Task: estimate the r2SCAN result for an interstitial H atom at the Σ5 (210)[001] symmetric tilt boundary of L1₂ Al3Sc (preferred segregation site, areal solute density 1/1.12 nm⁻²).
Answer: nearest Al neighbour distance from the H solute 1.79 Å, nearest Sc neighbour distance from the H solute 2.04 Å and H solute Voronoi volume 12.0 Å³